r2SCAN+SOC gives a (10-10) slab of hexagonal La3AuAl3Si2 (space group P-62m) (18.7 Å thick layer) a vacuum work function of 2.4 eV.
r2SCAN+rVV10 predicts that monoclinic nickel metasilicate (NiSiO3) (space group C2/c) has a maximum atom-resolved spin moment of 1.716 Bohr magnetons.
r2SCAN meta-GGA predicts that the neutral Ti vacancy in tetragonal Mg2TiGa (space group P4/mmm) (32 atoms per supercell) has a DOS near E_F (about ±0.4 eV) of 0.538 states/eV per atom.
MACE-MPA-0 (machine-learned potential) gives the neutral Cr vacancy in tetragonal CrPt (space group P4/mmm) (Cr-rich limit, 32-atom supercell) (remark: not the ground state) a formation energy of 0.9 eV.
DFT (PBEsol) gives Sb substituting for Sn in AgCu4Sn (space group F-43m) (1 in 4) a DOS near E_F (about ±0.4 eV) of 0.343 states/eV per atom.
DFT (PBEsol) predicts that hexagonal Ca3CuIn3Si2 (space group P-62m) has a c33 of 114.2 GPa, a c44 of 50.88 GPa, a Hill-averaged Poisson ratio of 0.213, an aggregate compressional wave velocity V_P of 4.850 km s⁻¹, a polycrystalline shear wave velocity of 2.928 km s⁻¹ and a Debye temperature from elastic constants of 345.1 K.
HSE06 hybrid DFT predicts that the neutral Hf vacancy (next to 4 Cu and 9 Hf) in tetragonal Hf4RhCu (space group P4/mmm) (24 atoms per supercell) has a DOS near E_F (about ±0.4 eV) of 0.650 states/eV per atom.
SevenNet-l3i5 (machine-learned potential) predicts that monoclinic MoW3S6 (space group Pm) has an atomic volume of 17 A^3/atom.
SevenNet-0 (machine-learned potential) gives the (11-20) surface of Cu2SnP2 (space group P-3m1) (3.8 Å film) a specific surface energy of 0.5 J/m².
PET-MAD-S 1.6 (machine-learned potential) predicts that an Al-for-In substitution (site 2 of 3) in tetragonal Ag2In5 (space group I4/mmm) (1 out of 25) has an energy of substitution of 0.3 eV.
DFT (PBEsol) gives neutral Li at an interstitial site in monoclinic Ca4Ti4O11 (space group Pm) (vs. pure elements, 38 atoms/cell) a formation energy of 0.9 eV.
N12 gives Mg substituting for Nb (4-fold site) in gamma-Nb4N3 (space group I4/mmm) (1 in 20) a DOS near E_F (about ±0.4 eV) of 0.418 states/eV per atom.
r2SCAN+D3(BJ) gives the neutral Te vacancy in tetragonal titanium monotelluride (TiTe) (space group P4/nmm) (Ti-rich limit, 32-atom supercell) a formation energy of 1.3 eV.
rev-vdW-DF2 gives neutral H at an interstitial site in cubic Ta3Mo5 (space group Im-3m) (Ta-rich limit, 32-atom supercell) (remark: doubtful: it includes the strain energy of another functional's geometry) a formation energy of 0.1 eV.
r2SCAN meta-GGA gives a Pb-for-Ag substitution (3-fold site) in cubic Ag4TeO4S (space group P2_13) (1 out of 16) a calculated largest gap near E_F of 1.251 eV and a calculated occupied-unoccupied gap of 0.000 eV.
r2SCAN meta-GGA predicts that a (100) slab of monoclinic CaFeO2Cl (space group C2/m) (18.7 Å thick layer) (remark: not the ground state) has a net magnetization of 0.9 μB per atom.
r2SCAN+rVV10 gives a neutral Ru-on-As antisite in CsRu2As2 (space group I4/mmm) (25-atom cell, from the pure elements) a formation energy of 4.4 eV.
PBEsol+SOC predicts that a 2D slab of rhombohedral MnPt3O8 (space group R-3m) (2 ML) (remark: not the ground state) has a maximum atom-resolved spin moment of 2.803 Bohr magnetons and a highest atom-resolved orbital moment m_L in absolute value of 0.025 Bohr magnetons.
r2SCAN meta-GGA gives a (010) slab of monoclinic SrAu2Sn2 (space group P2_1/m) (9.2 Å thick layer) a mean nearest-neighbour (NN) spacing of 2.846 Å, a height difference between the highest and lowest nuclei in the film of 7.893 Å and a shortest nearest-neighbor distance of 2.709 Å.
DFT (PBEsol) gives the (010) surface of ZrPdGe (space group P21/m) (5.9 Å film) a specific surface energy of 2.2 J/m².
DFT (PBEsol) gives the neutral C vacancy in monoclinic Hf4CN3 (space group C2/m) (vs. pure elements, 48 atoms/cell) a formation energy of 1.9 eV.
r2SCAN meta-GGA predicts that the neutral C vacancy (next to 1 Cr and 5 Ta) in triclinic Ta5CrC6 (space group P-1) (36 atoms per supercell) has a DOS near E_F (about ±0.4 eV) of 0.301 states/eV per atom, a near-E_F spin polarization of 7.10 %, a net spin magnetic moment per cell of 6.725 Bohr magnetons and a maximum atom-resolved spin moment of 2.369 Bohr magnetons.
DFT (PBEsol) predicts that a Nb-for-Ta substitution in tetragonal TaW2Mo (space group P4/mmm) (1 out of 8) has a DOS near E_F (about ±0.4 eV) of 0.435 states/eV per atom.
DFT (PBEsol) predicts that a (100) slab of tetragonal NdRh2P2 (space group P4/nmm) (4.1 Å thick layer) has a specific surface energy of 1.4 J/m².